Calculated properties

* trigonal ordered Sc₀.₅Ga₀.₅N (P3m1, no. 156): PBEsol energy relative to the ordered P3̄m1 structure 3.521 meV/atom
* lead(II) oxide (PbO), two-dimensional crystal, uniaxial strain of -2.4% in the sheet plane, transverse to the shortest primitive vector: r²SCAN cell parameter a 4.753 Å, b-axis length 5.518 Å, avg. NN distance r_NN 2.222 Å, out-of-plane distance between the outermost atoms 2.727 Å, shortest Pb–neighbor distance in the first coordination shell 2.222 Å, maximum first-shell bond length around lead 2.482 Å
* tetragonal Ag₂GeMnTe₄ (I4̄2m, no. 121): PBE (remark: not the ground state) density of states N(E) averaged over approximately E_F ± 0.2 eV 0.314 states/eV per atom, spin polarization near the Fermi level 31.98 %, maximum local spin moment 4.474 μB
* orthorhombic Al₃La₂O₉Y (Cmmm, no. 65), +2.4% isotropic strain within the (001) plane: HSE06@PBE calculated band gap 4.6 eV